DFT results

monoclinic HfO2 (P21/c), niobium dopant on a hafnium site neighboring a tin dopant on a hafnium site (Nb(Hf)–Sn(Hf)), in its lowest form at each charge; HSE06 (remark: not checked against measurements); hydrostatic strain-induced shift in formation energy for charge state q = +1 at ΔV/V = -1.5%, with EF at the valence band maximum: -65 meV; hydrostatic strain-induced shift in formation energy for charge state q = +1 at ΔV/V = +1.5%, with EF at the valence band maximum: 42 meV; change in defect formation energy at -2% biaxial strain in the (001) plane for charge state +1, with the Fermi level at the VBM: -371 meV; change in defect formation energy at +2% biaxial strain in the (001) plane for charge state +1, with the Fermi level at the VBM: 240 meV; formation energy relative to the unstrained crystal at -1% strain under [100] uniaxial stress, charge +1, Fermi energy at the valence band edge: -63 meV; formation energy relative to the unstrained crystal at +1% strain under [100] uniaxial stress, charge +1, Fermi energy at the valence band edge: 62 meV
reaction H2* → 2 H* on Ru/Si-terminated CsCl-type RuSi(110) precovered with 14.4 H per nm², 0.97 nm² cell; RPBE//rev-vdW-DF2 (remark: getting through the layer probably has a higher barrier); activation barrier relative to the adsorbed reactant: 0.19 eV; Ea of the reverse step, with the products adsorbed apart as the reference: 0.10 eV; transition-state level on the energy profile, with the gas-phase reactant as zero: 0.20 eV
gas-phase protolysis Ni(EtCp)2 + HCl → Ni(EtCp)Cl + EtCpH, EtCpH: 1-ethylcyclopentadiene; ωB97X-D3(BJ); length of the first reactant's nickel–carbon bond undergoing reaction: 2.18 Å; Mayer bond order in reactant 1 of the Ni–C bond involved in the reaction: 1.85; Hirshfeld partial charge on the Ni atom of the first reactant: 0.22 e; d(H–Cl) of the reacting bond in the second reactant: 1.28 Å; Mayer bond order in reactant 2 of the H–Cl bond involved in the reaction: 0.99
polar o-HfO2 with 6.25% of the cations replaced by Y and 1.56% of the O sites left vacant as compensation, (001) film at -1% biaxial strain, one quasi-random Hf30Y2O63 cell, uniform polarization reversal with the polar and spacer layers swapping roles; r²SCAN (remark: not checked against measurements); ΔEsw (switching barrier): 68.5 meV per formula unit; energy of the switched state referenced to the as-built state, dopants staying on the same sites: 19.8 meV per formula unit; c-axis spontaneous polarization, half the polarization change on switching: 50.4 μC/cm2
cubic GaAs, magnesium dopant on a gallium site neighboring a sulfur dopant on an arsenic site (Mg(Ga)–S(As)), in its lowest form at each charge; r²SCAN; lowest eigenvalue of the elastic dipole tensor in charge state 0 (positive for lattice expansion): 1.0 eV; intermediate principal elastic dipole component, charge 0 (sign convention: positive = expansive): 1.3 eV; elastic dipole tensor, max. principal value (q = 0, > 0 for expansion): 1.3 eV
interstitial O near the interface of amorphous HfO2 on amorphous InGaZn4O7, 0.3 Å into the amorphous HfO2 from interface 2, bonded to 1 O at charge +2, bonded to 1 Hf + 1 In + 1 Zn at charge -2; r²SCAN (remark: one site in one model; includes a wider rearrangement of the stack; the defect moves or rebonds away from this site; not converged with the cell's size; the same calculation in HSE06 missed its lab check); 0/-2 CTL referenced to the VBM of amorphous InGaZn4O7: 1.08 eV
wurtzite ZnO:Ge with 4.17% cation-site substitution and 4.17% of cation sites vacant for charge compensation, stress-free, one quasi-random Zn44Ge2O48 cell, uniform polarization reversal through the layered hexagonal structure; r²SCAN (remark: not checked against measurements); ΔEsw (switching barrier): 90.6 meV per formula unit; energy of the switched state referenced to the as-built state, dopants staying on the same sites: 0.0 meV per formula unit; c-axis spontaneous polarization, half the polarization change on switching: 84.2 μC/cm2
amorphous ternary oxide containing indium and gallium in a mole ratio of 1 to 2, O atom (bonded to 1 In and 2 Ga at 1.85 to 2.22 Å), defect-free, quenched sample 8; r²SCAN (remark: such values missed their lab check; a learned potential made the glass); ¹⁷O NMR quadrupolar coupling parameter C_Q: 5.70 MHz; EFG tensor asymmetry: 0.43
a-Ga2O3, O atom (bonded to 3 Ga at 1.87 to 2.02 Å), defect-free, quenched sample 5; r²SCAN (remark: such values missed their lab check; a learned potential made the glass; the sign means little, as η is near 1); ¹⁷O NMR quadrupolar coupling parameter C_Q: -3.01 MHz; EFG tensor asymmetry: 0.95
1T-PtSe2-monolayer-supported Sb5 cluster, lowest form found, unreacted with the surface; r2SCAN+rVV10 (remark: this method missed its lab check); average binding energy per atom of the supported cluster, free-atom reference (positive = bound): 2.33 eV; fragmentation energy into adsorbed clusters of 3 and 2 atoms: 2.19 eV
the reaction Pt(CH2CHCH2)2* → Pt(CH2CHCH2)(CH2CHCH)* + H* on Si-terminated PtSi(011) (axes b < a < c) precovered with 5.7 I per nm², 1.58 nm² cell; r2SCAN+rVV10//rev-vdW-DF2 (remark: the same calculation in rev-vdW-DF2 missed its lab check on clean surfaces' barriers; only an estimate, as no saddle converged); transition-state level on the energy profile, with the gas-phase reactant as zero: 0.22 eV; change in transition-state energy from the clean surface, with both energies relative to the gas: 3.67 eV
rhombohedral Pb2ZrTiO6 (R3m), arsenic dopant on an oxygen site (As(O)), on the 9b site with 1 Zr + 1 Ti + 1 Pb neighbours at a mean 2.19 Å, with the pure elements as reservoirs; HSE06 (remark: an unsure finite-size correction; not checked against measurements); charge-state +7 formation energy (EF at the VB maximum): -6.71 eV